First-principles data

## non-crystalline In2O3, 108 O atoms, non-defective cell, melt-quench realization 5
LAK on r2SCAN geometries results
remark: such values missed their lab check; a learned potential made the glass
mean size of the quadrupole coupling C_Q of ¹⁷O (over all): 2.71 MHz
mean size of the quadrupole coupling C_Q of ¹⁷O (over the 30 bonded to 3 metals): 4.17 MHz
mean size of the quadrupole coupling C_Q of ¹⁷O (over the 76 bonded to 4 metals): 2.15 MHz

## amorphous In-Ga-Zn-O (In:Ga:Zn = 2:3:1), 102 O atoms, non-defective cell, melt-quench realization 7
r2SCAN with semicore states results
remark: such values missed their lab check; a learned potential made the glass
mean size of the quadrupole coupling C_Q of ¹⁷O (over all): 4.24 MHz
mean size of the quadrupole coupling C_Q of ¹⁷O (over the 3 bonded to 2 metals): 4.99 MHz
mean size of the quadrupole coupling C_Q of ¹⁷O (over the 69 bonded to 3 metals): 4.83 MHz
mean size of the quadrupole coupling C_Q of ¹⁷O (over the 30 bonded to 4 metals): 2.80 MHz